Computed values

Within r2SCAN meta-GGA, Cr5RbSe8 (space group C2/m, monoclinic) is found to have an incompressibility of 52 GPa.

La6N4P (space group Cmcm, orthorhombic) was studied in r2SCAN meta-GGA, where its incompressibility equals 84 GPa.

Ba2InTaS6 (space group P21/c) was studied in r²SCAN+rVV10, where its incompressibility equals 74 GPa.

As4Ba2Li4Sr (space group Immm, orthorhombic) was studied in r2SCAN meta-GGA, where its incompressibility equals 42 GPa.